Calculated properties

We ran r2SCAN+rVV10 on Fd-3m ZrW2(111) on P63/mmc BN(0001) and found that its shortest distance across the interface is 2.41 Å and its dipole potential step across the interface is 0.60 eV.
When Na in an interfacial interstitial site of the Si0.5Ge0.5/Si(111) heterostructure (areal density 1.95 × 10¹⁴ cm⁻²) is calculated with DFT (r2SCAN) (remark: the alloy is an ordered stand-in), the interfacial segregation energy (Si bulk reference) is -0.24 eV, the E_seg (relative to bulk Si0.5Ge0.5) is -0.02 eV and the partition energy in Si0.5Ge0.5 relative to Si is -0.22 eV.
When Pd(111)/MgSiN2(010) (β-NaFeO2 type) is calculated with r2SCAN+rVV10 with HSE06 band edges, the electron barrier height is 3.37 eV.
When Pm-3n Nb3Sn(110) on P63mc AlN(11-20) is calculated with r2SCAN+rVV10 with HSE06 band edges (remark: this method failed a lab check: a barrier's change between two metals on one substrate), the electron barrier height is 2.59 eV and the hole barrier height is 3.05 eV.
When orthorhombic CoAsS(120) covered by hexagonal MoS2(0001) is calculated with r2SCAN+rVV10 with HSE06 band edges, the ΔEv (MoS2 relative to CoAsS) is 0.12 eV and the ΔEc (MoS2 relative to CoAsS) is -0.22 eV.
We ran DFT (r2SCAN) on Si(001)/Sc3Si5(11-20) heterointerface with Ge atoms occupying Si sites (areal density 1.12 × 10¹⁴ cm⁻²) (remark: an idealized interface; this method failed its lab check) and found that its energy change on moving the impurity from the main interface site to a substitutional site in the silicon interior is 0.22 eV, its energy at the substitutional site in the seventh Si atomic layer relative to the main interface site is 0.21 eV, its solute energy relative to the main interface site (Si site, third atomic layer on the Si side) is 0.19 eV, its energy on the substitutional site in the first atomic layer of Si relative to the main interface site is 0.00 eV, its ΔE vs. main interface site (Si site, Sc3Si5 atomic layer 1) is 0.03 eV and its energy of the impurity replacing Si in the third atomic layer of Sc3Si5 with respect to the main interface site is 0.19 eV.
When Sn(100) on HfO2(210) (polar orthorhombic hafnia structure) is calculated with r2SCAN+rVV10 with HSE06 band edges, the electron barrier height is 2.45 eV.
We ran r2SCAN+rVV10 on Fd-3m C(111) on Im-3m Mo(111) (remark: an idealized interface; this method failed its lab check) and found that its ion-relaxed inverse interfacial capacitance Ci⁻¹ is -5.5 m²/F and its interface contribution to EOT (relaxed ions) is -1.9 Å.
We ran r2SCAN+rVV10 with HSE06 band edges on Cmcm CrB(010) on P21/c As2Se3(010) (remark: this method failed a lab check: a barrier's change between two metals on one substrate) and found that its electron barrier height is 1.10 eV and its hole barrier height is 0.87 eV.
We ran r2SCAN+rVV10 with HSE06 band edges on a tetragonal WB(001) contact to hexagonal BaAgSb(10-10) (remark: this method failed a lab check: a barrier's change between two metals on one substrate) and found that its electron barrier height is 0.60 eV and its hole barrier height is -0.25 eV.
We ran r2SCAN+rVV10 on tetragonal AlGaAs2(100) [zincblende (110)] with a cubic CdS(110) overlayer, lattice match 3 and found that its ideal work of adhesion is 0.77 J/m^2, its minimum film–substrate interatomic distance is 2.27 Å and its potential energy step across the interfacial dipole layer is 0.00 eV.
When trigonal SrMg2As2(0001) with a cubic LaPd3(111) overlayer is calculated with r2SCAN+rVV10, the shortest distance across the interface is 2.57 Å and the dipole potential step across the interface is 0.50 eV.
We ran DFT (r2SCAN) on largely disordered NiZr on amorphous ZrO2 with 7 O/nm² between them (remark: a learned potential made the glass) and found that its vacuum work function of the separated metal slab is 3.992 eV.
When I41md NbP(101) on C2/m SrBi2O4(100) is calculated with r2SCAN+rVV10 with HSE06 band edges (remark: this method failed a lab check: a barrier's change between two metals on one substrate), the electron barrier height is 0.82 eV and the hole barrier height is 2.71 eV.
When cubic TiPtGe(110) covered by tetragonal NdOBr(001) is calculated with r2SCAN+rVV10 with HSE06 band edges (remark: 4f levels left out), the ΔEv (NdOBr relative to TiPtGe) is -3.56 eV and the ΔEc (NdOBr relative to TiPtGe) is 0.43 eV.
We ran r2SCAN+rVV10 on hexagonal Ru(10-10) with a tetragonal LaOBr(001) overlayer (remark: an idealized interface; this method failed its lab check) and found that its ion-relaxed inverse interfacial capacitance Ci⁻¹ is -0.4 m²/F and its interface contribution to EOT (relaxed ions) is -0.1 Å.
When InAs covered by a-Si0.7Sr0.3O1.7 is calculated with dielectric-dependent PBE0 (remark: a learned potential made the glass; this method failed its lab check), the theoretical band gap of the dielectric is 7.923 eV.
When amorphous Ti0.9Sn0.1O1.71N0.19 on GaN is calculated with r2SCAN with hybrid band edges (remark: a learned potential made the glass; this method failed a lab check: barrier for electrons), the conduction band offset (CBO, Ti0.9Sn0.1O1.71N0.19 minus GaN) is 0.298 eV.
We ran r2SCAN with HSE06 band edges on Ta2Si on Si(001), with segregated Ir (remark: this method failed its lab check) and found that its electron barrier height is 0.60 eV and its hole barrier height is 0.51 eV.
We ran r2SCAN+rVV10 on cubic InSb(100) with a cubic CsF(100) overlayer and found that its ideal work of separation (W_sep) is 0.33 J/m^2, its shortest distance across the interface is 2.14 Å and its dipole potential step across the interface is -1.47 eV.
When Pm-3m LaSn3(110) on Im-3 IrSb3(110) is calculated with r2SCAN+rVV10, the shortest distance across the interface is 2.79 Å.
We ran r2SCAN+rVV10 with HSE06 band edges on rhombohedral MgAl2Se4(0001) covered by M'-GdTaO4(010) (remark: 4f levels left out) and found that its ΔEv (GdTaO4 relative to MgAl2Se4) is -3.06 eV and its ΔEc (GdTaO4 relative to MgAl2Se4) is 0.58 eV.
We ran r2SCAN+rVV10 with HSE06 band edges on orthorhombic SrSi6N8(010) covered by orthorhombic SrCaGe(001) and found that its ΔEv (SrCaGe relative to SrSi6N8) is 2.73 eV and its ΔEc (SrCaGe relative to SrSi6N8) is -0.86 eV.
When cubic TiNiSn(110) with a cubic NbRuSb(110) overlayer is calculated with r2SCAN+rVV10, the ideal work of separation (W_sep) is 4.42 J/m^2, the shortest distance across the interface is 2.53 Å and the dipole potential step across the interface is -0.11 eV.
We ran r2SCAN+rVV10 with HSE06 band edges on orthorhombic Sn2S3(101) covered by mullite-type Bi2Al4O9(010) and found that its ΔEv (Bi2Al4O9 relative to Sn2S3) is -2.80 eV and its ΔEc (Bi2Al4O9 relative to Sn2S3) is -0.17 eV.
We ran DFT (r2SCAN) on the β-Ga2O3(001)–ScRu interface and found that its interface energy per unit area is -2.61 J/m^2.
We ran r2SCAN with HSE06 band edges on the crystalline BeNi/a-HfO2 interface, interfacial oxygen 4.5 nm⁻² (remark: a learned potential made the glass; doubtful) and found that its hole barrier height is 3.583 eV.
We ran r2SCAN+rVV10 on Cmcm SrSn(111) on P-4m2 Ga2AsP(100) [zincblende (110)] (remark: this method failed a lab check: work of separation) and found that its ideal work of separation (W_sep) is 1.12 J/m^2.
We ran r2SCAN+rVV10 with HSE06 band edges on a 1T'-MoTe2(001) contact to rhombohedral YOF(01-12) (remark: this method failed a lab check: a barrier's change between two metals on one substrate) and found that its electron barrier height is 3.65 eV and its hole barrier height is 3.01 eV.
When P63/mmc Os(10-10) on Pm-3m TiTc(100) is calculated with r2SCAN+rVV10, the ideal work of separation (W_sep) is 5.91 J/m^2, the shortest distance across the interface is 2.36 Å and the ΔΦ (Os relative to TiTc) is 0.87 eV.
When cubic SrTiO3(110) covered by zinc-blende BeTe(110) is calculated with r2SCAN+rVV10 with HSE06 band edges, the ΔEv (BeTe relative to SrTiO3) is 3.30 eV and the ΔEc (BeTe relative to SrTiO3) is 2.35 eV.
When Si(001)/NiSi(212) heterointerface with Sn atoms occupying Si sites (areal density 1.69 × 10¹⁴ cm⁻²) is calculated with DFT (r2SCAN) (remark: the contact is strongly strained; an idealized interface; this method failed its lab check), the energy change on moving the impurity from the main interface site to a substitutional site in the silicon interior is 0.52 eV, the energy at the substitutional site in the seventh Si atomic layer relative to the main interface site is 0.50 eV, the solute energy relative to the main interface site (Si site, third atomic layer on the Si side) is 0.19 eV, the E(Si site, 2nd atomic layer of Si) − E(main interface site) is 0.07 eV, the energy on the substitutional site in the first atomic layer of Si relative to the main interface site is 0.00 eV and the energy change on moving the impurity from the main interface site to the Si site in the bulk of NiSi is 0.99 eV.